Calculated properties

| compound | system | method | remark | result |
|---|---|---|---|---|
| cleavage of the Si–O bond in Si(OSiH3)2(CH3)-OSiH3, a molecular model of low-k organosilicate glass, by aqueous H3PO4 | 3 extra explicit H2O, [etchant] = 1 M, associative pathway | r2SCAN-D4/SMD//B3LYP-D4 | this method missed its lab check | log10(k_Eyring/s⁻¹) per bond at 25 °C with 1 mol/L etchant -1.8 |
| Si–C bond cleavage by aqueous OH⁻ in the low-k organosilicate cluster model Si(OH)3-CH3 | 6 extra explicit H2O, [etchant] = 1 M, associative pathway | PBE0-D3(BJ)/SMD//B3LYP-D4 | this method missed its lab check; the change with temperature is unreliable; B3LYP-D4 and ωB97M-V disagree, so the saddle may be misplaced | log10(k_Eyring/s⁻¹) per bond at 80 °C with 1 mol/L etchant -8.5 |